Calculated properties

α-quartz SiO2 (space group P3221), C on Si's site, charge +1, spin 1/2, about C1 symmetry, nucleus: Si with 4 O at 1.61 to 1.62 Å, 3.49 Å from the atom with the most spin
functional: PBEsol on HSE06 geometries
remark: the isotropic part lacks core polarization
isotropic ²⁹Si hyperfine parameter A_iso: 2.94 MHz
²⁹Si anisotropic hyperfine parameter b (with A∥ = a + 2b): -0.59 MHz

diamond cubic Si (space group Fd-3m), Nb on Si's site, charge 0, spin 1/2, about D2d symmetry, nucleus: Si with 4 Si at 2.34 to 2.36 Å, 3.88 Å from the atom with the most spin, mean of 8 alike
functional: r2SCAN on HSE06 geometries
remark: the isotropic part lacks core polarization
isotropic ²⁹Si hyperfine parameter A_iso: -31.2 MHz
²⁹Si anisotropic hyperfine parameter b (with A∥ = a + 2b): -1.23 MHz

beta-silicon nitride (space group P6_3/m, No. 176), defect pair of a C-on-N substitution and a C-on-N substitution, charge -1, spin 1/2, on the N site with 3 Si at a mean 1.73 Å and the N site with 3 Si at a mean 1.73 Å, about C3h symmetry, nucleus: Si with 4 N at 1.73 to 1.74 Å, 4.35 Å from the atom with the most spin, mean of 6 alike
functional: HSE06 hybrid DFT
remark: this charge is never the stable one; the isotropic part lacks core polarization
isotropic ²⁹Si hyperfine parameter A_iso: -1.08 MHz
²⁹Si anisotropic hyperfine parameter b (with A∥ = a + 2b): -0.17 MHz

sinoite (disilicon dinitride oxide), Fe-on-Si substitution, charge -2, spin 2, about C1 symmetry, nucleus: Si with 1 O at 1.65 Å and 3 N at 1.65 to 1.75 Å, 3.06 Å from the atom with the most spin
functional: PBEsol on HSE06 geometries
remark: the isotropic part lacks core polarization
isotropic ²⁹Si hyperfine parameter A_iso: -3.29 MHz
²⁹Si anisotropic hyperfine parameter b (with A∥ = a + 2b): -0.52 MHz